Computed values

HISS run on an O vacancy with added NH near the interface of monoclinic HfO2(001) on amorphous SiO2, 0.7 Å into the monoclinic HfO2 from interface 1 (remark: one site in one model; shallow levels aren't counted; the passivant doesn't stay bonded at the defect; the defect moves or rebonds away from this site; includes a wider rearrangement of the stack; a more oxidized form may be more stable) finished: most stable charge state for E_F at the valence band maximum of monoclinic HfO2 = 6 e, stable charge state for a Fermi level at the conduction band bottom of monoclinic HfO2 = -2 e